Computed values

r2SCAN+rVV10//rev-vdW-DF2 run on Al(CH2CHCH2)I adsorbed on Al/Ni-terminated NiAl(110) (remark: the same calculation in rev-vdW-DF2 missed its lab check) finished: formation energy referenced to solid Al and gas-phase CH4, HI and H2 = 0.85 eV
LAK + defect scattering theory run on orthorhombic Al2Ti (Cmmm), Al interstitial, with the a axis shorter than b (remark: not checked against measurements; a host atom left its site as it relaxed; another form has nearly the same energy) finished: isotropic average of the dilute-limit defect resistivity per at.% = 16.3 μΩ cm per at.%
r2SCAN+rVV10 run on unsupported 6-cation-layer slab model of the (0001) surface of α-Ga2O3 (corundum, R-3c), indexed on a 5.0 × 5.0 × 13.4 Å cell, with 1 H2O taken up on each face per 22 Å² cell (remark: not checked against measurements) finished: energy relative to the bulk β (C2/m) phase and free H2O at 0 K = 119.9 meV per cation, energy of the crystal that it was cut from relative to the bulk β (C2/m) phase = -1.3 meV per cation
r2SCAN run on amorphous InGaZnO4, In atom (bonded to 5 O; 3.95 Å from the defect) at an O vacancy holding one H (charge -1; as H on metal; the missing O was bonded to 1 In, 1 Ga and 1 Zn; nearest metals Zn at 2.0 Å, In at 2.1 Å, Ga at 2.2 Å, Ga at 2.6 Å and Ga at 2.9 Å) (remark: not checked against measurements; a learned potential made the glass; it may ionize in a larger cell; metals trap two of the electrons, and in HSE06 such forms are almost never as stable as charge +1; without the cell's charged background, about 0.2 eV higher per unit of positive charge; with the core hole its sign may differ) finished: ΔEB(In 1s, initial state) with respect to the pristine-film In average = -0.09 eV, In 1s binding energy shift in the initial-state approximation, relative to the same atom without the defect = 0.08 eV
r2SCAN+rVV10 on rescaled PBEsol geometries run on CoSi2, densely packed step exposing a triangular microfacet (step B) on the (111) facet, fluorite structure, unreconstructed, terrace ending in a whole Si-Co-Si layer, one layer high, from the vicinal (331) surface with terraces 7.6 Å wide, third lowest-energy edge termination in PBEsol at midway chemical potentials, whose least coordinated atom is Co with 4 neighbours, with 1 fewer Si atom per period than the crystal and its terraces would have (remark: this method missed its lab check; run without spin, though a magnetic state lies lower) finished: step energy per repeat unit at the midpoint of the pure-element chemical potential limits = 1645 meV, ledge energy per unit length at the centre of the chemical potential window set by the pure elements = 438.4 meV/Å, ledge energy per edge period in equilibrium with a pure cobalt reservoir = 1321 meV, ledge energy per edge period in equilibrium with a pure silicon reservoir = 1969 meV
DD-r2SCAN run on m-HfO2, substitutional Na impurity at the Hf site, net spin 2 μB at charge +1 and 1 μB at charge 0 (remark: the same atoms are lower as another defect; from an extrapolated curve; such values missed their lab check) finished: E_rel (q = +1, from the q = 0 geometry) = 1.37 eV
a collision-limit estimate on ωB97M-V//PBE0-D3(BJ) run on the gas-phase reaction HfF2(OH)2 → HfF2(OH) + OH (remark: not checked against measurements) finished: upper bound on log10(k∞/s⁻¹) at 200 °C = -43.3, upper bound on log10(k∞/s⁻¹) at 300 °C = -32.8, upper bound on log10(k∞/s⁻¹) at 400 °C = -25.4
HSE06 on r2SCAN+rVV10 geometries run on vacancy of Pb paired with a vacancy of O at the 180° domain wall on (100) in tetragonal PbTiO3, with a and b clamped to SrTiO3, charge 0, defect at (0, 0, 0) and (-0.5, -0.5, 0) of the non-polar parent's cell, one defect per 65 Å² of wall (remark: not checked against measurements; the defect partly reverses its neighbours) finished: trapping energy of the defect at the domain wall, positive if attractive = 0.497 eV, absolute energy difference between the two domains = 0.002 eV